sodium rhodium selenide NaRhSe2 (R3m) / PBEsol / formation energy -0.68 eV/atom
Zr2Ge (I4/mcm) / LAK (remark: doubtful: it includes the strain energy of another functional's geometry) / formation energy -0.75 eV/atom
Al6PAs4Sb (P3m1) / PBEsol / formation energy -0.38 eV/atom
Zn2SnSiSbP3 (P1) / HSE06 / formation energy -0.22 eV/atom
Zr2S3Te (P3m1) / r2SCAN-L (remark: doubtful: it includes the strain energy of another functional's geometry) / formation energy -1.55 eV/atom
Nb2CSb MAX phase / MS1 / formation energy -0.44 eV/atom
ruthenium germanide Ru5Ge (P-3m1) / PBEsol / formation energy 0.23 eV/atom
calcium gallium tantalum oxide CaGaTaO5 (C2/c) / MACE-MPA-0 (machine-learned potential) / formation energy -2.85 eV/atom